r2SCAN+rVV10 gives an orthorhombic (Pca2_1) Hf₀.₅Zr₀.₅O₂(001) ferroelectric capacitor with Ti-terminated TiN(111) electrodes at zero bias (10 cation planes thick, ordered alloy, rock-salt TiN strained to fit the film, abrupt single-domain model, polarization counted from cubic fluorite, at the interface that the polarization points toward) (remark: not checked against measurements; the film became distorted at an interface; the film reconstructed here) a number of contacts per unit area between film O and electrode Ti atoms of 22.7 per nm², a shortest contact distance between film O and electrode Ti atoms of 2.08 angstrom, an average O–Ti contact length (O in the film, Ti in the electrode) of 2.19 angstrom, a number of contacts per unit area between film Hf and electrode Ti atoms of 12.6 per nm², a shortest contact distance between film Hf and electrode Ti atoms of 2.86 angstrom and an average Hf–Ti contact length (Hf in the film, Ti in the electrode) of 3.26 angstrom. r2SCAN+rVV10 gives a (001)-oriented ferroelectric BaTiO₃ film (P4mm) sandwiched between short-circuited TiN(001) electrodes (17 cation planes thick, ending in TiO2, rock-salt TiN strained to fit the film, abrupt single-domain model, at the interface that the polarization points toward) (remark: not checked against measurements; the electrode is strained by up to 6.1%) a number of contacts per unit area between film O and electrode Ti atoms of 12.7 per nm², a shortest contact distance between film O and electrode Ti atoms of 2.01 angstrom, an average O–Ti contact length (O in the film, Ti in the electrode) of 2.01 angstrom, a number of contacts per unit area between film Ti and electrode N atoms of 6.4 per nm², a shortest contact distance between film Ti and electrode N atoms of 2.08 angstrom and an average Ti–N contact length (Ti in the film, N in the electrode) of 2.08 angstrom. r2SCAN+rVV10 predicts that an orthorhombic (Pca2_1) HfO₂(001) ferroelectric capacitor with Ti-terminated TiN(111) electrodes at zero bias (6 cation planes thick, rock-salt TiN strained to fit the film, abrupt single-domain model, polarization counted from cubic fluorite, at the interface that the polarization points away from) (remark: not checked against measurements) has a number of contacts per unit area between film O and electrode Ti atoms of 22.9 per nm², a shortest contact distance between film O and electrode Ti atoms of 2.07 angstrom, an average O–Ti contact length (O in the film, Ti in the electrode) of 2.16 angstrom, a number of contacts per unit area between film Hf and electrode Ti atoms of 26.7 per nm², a shortest contact distance between film Hf and electrode Ti atoms of 2.92 angstrom and an average Hf–Ti contact length (Hf in the film, Ti in the electrode) of 3.43 angstrom. r2SCAN+rVV10 gives a (001)-oriented ferroelectric KNbO₃ film (P4mm) sandwiched between short-circuited TiC(001) electrodes (16 cation planes thick, ending in NbO2 below and KO above, rock-salt TiC strained to fit the film, abrupt single-domain model, polarized toward the top interface, at the interface that the polarization points away from) (remark: not checked against measurements; the electrode is strained by up to 8.1%) a number of contacts per unit area between film O and electrode Ti atoms of 12.7 per nm², a shortest contact distance between film O and electrode Ti atoms of 2.18 angstrom, an average O–Ti contact length (O in the film, Ti in the electrode) of 2.19 angstrom, a number of contacts per unit area between film Nb and electrode C atoms of 6.3 per nm², a shortest contact distance between film Nb and electrode C atoms of 2.20 angstrom and an average Nb–C contact length (Nb in the film, C in the electrode) of 2.20 angstrom.